| Crystal | Space group | Theory | Ionisation energy of a free-standing layer [eV] | Work function difference ΔΦ between the two faces of a free-standing layer [eV] | Computed band gap shift of the free-standing single layer relative to the bulk [eV] | Total magnetic moment per area of an isolated single layer [μB per nm²] | Energy of exfoliation [meV/Å²] |
|---|---|---|---|---|---|---|---|
| S₃Ta₂ | P3̄1m, #162 | r2SCAN+rVV10 | 5.94 | 0.00 | 0.00 | 0 | 26.2 |
| Te₃Zr | P2₁/m, #11 | vdW-DF-cx | 5.01 | 0.00 | 0.00 | 0 | 27.7 |
| ClHfS | Pmmn, #59 | r2SCAN+rVV10 | 4.78 | 0.00 | 0.00 | 0 | 17.8 |
| CsRbCl | P4/nmm | r2SCAN+rVV10 | 2.36 | 0.00 | 0.00 | 0 | 14.6 |